Calculated properties

We ran r2SCAN meta-GGA on V2NiB2 (space group Immm) and found that its energy of formation is -0.67 eV per atom.

We ran HSE06 hybrid DFT on FeF3 (space group Pm-3m) and found that its calculated least direct gap is 5.58 eV and its density is 3.28 g/cm³. Measurements on FeF3 (D0_12, R-3c) find a density of 3.52 g/cm³.

When filled skutterudite UFe4P12 is calculated with r2SCAN meta-GGA, the net moment is 0.12 μB per atom. Measurements on UFe4P12 (Im-3) find a saturation moment per atom of 0.0765 μB (filled skutterudite, single crystal, 1.3 K, in fields above 10 T, pulsed-field magnetization).

We ran r2SCAN meta-GGA on CsCo$_2$H$_4$ (space group No. 216) and found that its calculated least direct gap is 0.52 eV.

When LaLuF6 (space group Pmc21) is calculated with r2SCAN meta-GGA, the energy of formation is -4.41 eV per atom.

We ran r2SCAN+U+rVV10 on Gd$_2$MgMnO$_6$ (space group No. 148) and found that its volume is 10.9 Å³ per atom.

When CaFe4As2 (space group P42/mnm) is calculated with r2SCAN meta-GGA, the energy of formation is -0.33 eV per atom.

We ran r2SCAN+U on FeNbCl$_6$ (space group No. 1) and found that its calculated least direct gap is 0.62 eV.

We ran DFT (PBE) on nickel selenate (NiSeO$_4$) (space group No. 63) and found that its calculated least direct gap is 1.30 eV.

We ran HSE06 hybrid DFT on MgAlB$_5$C$_3$ (space group No. 6) and found that its calculated band gap is 0.28 eV.

When Y$_4$Ni$_4$Si$_7$ (space group No. 63) is calculated with r2SCAN meta-GGA, the density is 5.29 g/cm³, the energy above competing phases is 58 meV/atom, the cohesive energy is 5.34 eV/atom and the states at Fermi level is 0.37 per eV per atom.

When Fr$_5$I$_3$BrCl (space group No. 160) is calculated with the RPA on the volume (on PBEsol's orbitals), the volume by the RPA is 45.23 Å³ per atom.

When Ra2GdWO6 (space group P-6m2) is calculated with r2SCAN+U, the energy of formation is -3.01 eV per atom.

When SrRh$_2$Ge$_2$ (space group No. 139) is calculated with r2SCAN meta-GGA, the volume is 19.1 Å³ per atom.

When YZrSn (space group No. 62) is calculated with r2SCAN meta-GGA, the density is 6.27 g/cm³, the cohesive energy is 5.00 eV/atom and the states at Fermi level is 0.66 per eV per atom.

When Sr$_2$NiCoN$_2$ (space group No. 136) is calculated with r2SCAN meta-GGA, the energy of formation is -0.60 eV per atom.

We ran r2SCAN meta-GGA on Ra$_3$FeRuO$_7$ (space group No. 107) and found that its energy of formation is -2.17 eV per atom.

When Rb$_3$LaF$_6$ (space group No. 132) is calculated with r2SCAN meta-GGA, the volume is 20.5 Å³ per atom.

When Zn4MnTe5 (space group I-4) is calculated with r2SCAN+rVV10, the volume is 28.7 Å³ per atom.

When niobium oxide dichloride (NbOCl$_2$) (space group No. 12) is calculated with DFT (PBE), the calculated least direct gap is 0.76 eV.

When La3V2N6 (space group I4/mmm) is calculated with derived from the RPA on formation and cohesion (on PBEsol's orbitals), the formation energy per N atom by the RPA is -2.35 eV.

When BeCo$_2$O$_4$ (space group No. 62) is calculated with r2SCAN+U, the shear modulus is 155 GPa and the Young's modulus is 386 GPa.

We ran r2SCAN meta-GGA on Li$_2$In$_3$ (space group No. 139) and found that its energy of formation is -0.26 eV per atom.

We ran r2SCAN meta-GGA on KSrTe$_4$ (space group No. 125) and found that its energy of formation is -1.01 eV per atom.